1. clean TiN(100), reaction C4H10N* → C4H8 + NH2* at a full inhibitor layer of butylamine (bound by BuNH2 → C4H10N* + ½ H2; 5.6 per nm²), in-plane cell area 1.78 nm²: r2SCAN+rVV10 (remark: this method missed its lab check on layers' densities and losses) ΔE‡ 2.53 eV, ΔE_rxn to the adsorbed products 0.84 eV, reaction energy including product desorption 1.27 eV, by-product desorption energy 0.44 eV
2. aminated m-HfO₂(001) with 3.8 bridging NH₂/nm² and 3.8 bridging OH/nm², reaction MoF6 → MoF5* + F*, in-plane cell area 1.06 nm²: optB88-vdW//r2SCAN+rVV10 (remark: r2SCAN+rVV10 missed its lab check on barriers; includes a surface proton's move; other bonds change too; the slab has a lower form) barrier height measured from the adsorbed state 0.27 eV
3. methylated amorphous SiO2 (a model of SiOCH), with 2.8 Si-CH3 and 1.4 OH per nm², carrying the product of Mo(CO)6 → Mo(CO)5* + CO, reaction Mo(CO)5* + H2 → Mo(CO)5(H2) (which leaves the surface), in-plane cell area 1.45 nm²: HSE06-D3(BJ)//r2SCAN+rVV10 (remark: not checked against measurements; one patch of a glass that a learned potential made; the slab may have a lower form) barrier height measured from the adsorbed state 0.47 eV, transition-state energy relative to the separated reactants 0.35 eV, reaction energy with the products still adsorbed, referenced to the separated reactants -0.06 eV, overall reaction energy, separated reactants to separated products 0.52 eV, by-product desorption energy 0.59 eV
4. W(110) with a (2×1) array of threefold-coordinated O adatoms at a coverage of 0.5 ML, reaction [C4H9S]* + MoCl5 → Cl* + [C4H9S]MoCl4 at a full inhibitor layer of butanethiol (bound by BuSH → C4H9S* + ½ H2; 5.3 per nm²), in-plane cell area 1.70 nm²: optB88-vdW//r2SCAN+rVV10 (remark: not checked against measurements; a higher saddle may lie on the way; an inhibitor lifts off the surface, over an unknown barrier; from a constrained structure, not a true saddle; the adsorbed precursor is ionized, so this holds only at about one per cell) barrier height measured from the adsorbed state 1.68 eV
5. pristine Cu(111), reaction Si(OH)(OtBu)3 → C12H27O4Si* + H* (by C-H scission; Si(OH)(OtBu)3 = tris(tert-butoxy)(hydroxy)silane), in-plane cell area 1.48 nm²: RPBE//r2SCAN+rVV10 (remark: r2SCAN+rVV10 missed its lab check on barriers) barrier height measured from the adsorbed state 1.96 eV, transition-state energy relative to the separated reactants 2.75 eV
6. pristine Ru(0001), reaction RuO4 → RuO4* (between the inhibitors) at a full inhibitor layer of 1-hexyne (bound by BuCCH → C6H9* + ½ H2; 6.3 per nm²), less one molecule per cell,, in-plane cell area 1.57 nm²: optB88-vdW//r2SCAN+rVV10 (remark: not checked against measurements; the adsorbed precursor is ionized, so this holds only at about one per cell; the top may be a constrained point on the way into the layer) barrier height measured from the adsorbed state 0.25 eV
7. amorphous MoO3 with 4.1 OH per nm² (a model of molybdenum's native oxide), carrying the product of O-H* + Mo(NtBu)2(NMe2)2 → O-Mo(NtBu)2(NMe2)* + HNMe2, reaction Mo(NtBu)2(NMe2)* + H2 → MoH(NtBu)2* + HNMe2, 1.46 nm² cell: HSE06-D3(BJ)//r2SCAN+rVV10 (remark: not checked against measurements; from a constrained structure, not a true saddle; one patch of a glass that a learned potential made) barrier height measured from the adsorbed state 1.02 eV, transition-state energy relative to the separated reactants 0.90 eV
8. OH-terminated amorphous Al₂O₃ (7.2 OH nm⁻²), reaction [C6H5N]H* + ZnEt2 → [C6H5N]ZnEt* + C2H6 (ZnEt2 = diethylzinc) at a full inhibitor layer of aniline (bound by aniline + OH* → C6H6N* + H2O; 4.5 per nm²), less one molecule per cell,, in-plane cell area 1.11 nm²: r2SCAN+rVV10 (remark: not checked against measurements; an unconfirmed saddle; crowded by its periodic images; one patch of a glass that a learned potential made; the slab has a lower form) barrier height measured from the adsorbed state 1.41 eV
9. hydroxylated hexagonal La₂O₃(0001) (10.0 OH/nm²), reaction O-H* + HfCp(NMe2)3 → O-Hf(NMe2)3* + CpH (HfCp(NMe2)3 = (cyclopentadienyl)tris(dimethylamido)hafnium), in-plane cell area 1.20 nm²: HSE06-D3(BJ)//r2SCAN+rVV10 (remark: r2SCAN+rVV10 missed its lab check on barriers; a lower path may exist; includes a rearrangement of the surface; other bonds change too; the slab has a lower form; the surface has many forms, and lower ones may exist) barrier height measured from the adsorbed state 0.72 eV
10. Si(110), with one H on each top Si atom, reaction Si-H* + Ru(tmm)(CO)3 → Si-Ru(CO)3(tmm·H)* (Ru(tmm)(CO)3 = tricarbonyl(trimethylenemethane)ruthenium), 1.25 nm² cell: ωB97M-V//r2SCAN+rVV10 (remark: r2SCAN+rVV10 missed its lab check on barriers; from a constrained structure, not a true saddle) barrier height measured from the adsorbed state 2.09 eV, transition-state energy relative to the separated reactants 1.65 eV
11. native oxide of Co metal (wurtzite CoO(0001) model, 5.7 bridging OH groups per nm²), reaction O-H* + Mo(C6H6)2 → O-Mo(C6H6)(C6H6·H)*, in-plane cell area 1.40 nm²: optB88-vdW//r2SCAN+rVV10 (remark: r2SCAN+rVV10 missed its lab check on barriers; a lower path may exist; this method nearly closes the oxide's gap) barrier height measured from the adsorbed state 1.56 eV
12. β-Si₃N₄(0001) with 6.0 OH/nm² and 6.0 NH/nm², reaction N-H* + Ru(C6H6)(chd) → N-Ru(chd)(C6H6·H)* (Ru(C6H6)(chd) = (benzene)(1,3-cyclohexadiene)ruthenium), in-plane cell area 1.50 nm²: ωB97M-V//r2SCAN+rVV10 (remark: r2SCAN+rVV10 missed its lab check on barriers; a lower path may exist; a structure isn't fully relaxed; other bonds change too; the saddle may be that of another motion; the slab has a lower form) barrier height measured from the adsorbed state 3.44 eV, transition-state energy relative to the separated reactants 2.57 eV